Calculations on LaIrAuGa2(100) surface in P4/nmm (6.4 Å thin film) with vdW-DF-C09 yield a density of states within about 0.2 eV of the Fermi level of 0.576 states/eV per atom.
With rev-vdW-DF2, we obtain for the (101) surface of CaSc2Pt3 in P4/mmm (12.4 Å film) (remark: doubtful) a density of states within about 0.2 eV of the Fermi level of 0.618 states/eV per atom.
Calculations on 2H-Au(11-20) surface (4.3 Å thin film) with LDA (remark: doubtful) yield a density of states within about 0.2 eV of the Fermi level of 0.364 states/eV per atom.
With r²SCAN, we obtain for a (100)-oriented slab of WCo2Ni (film thickness ca. 9 Å, Miller indices {110} in the underlying tetragonal lattice, Ir substitution at the outermost Co positions) a density of states within about 0.2 eV of the Fermi level of 0.884 states/eV per atom.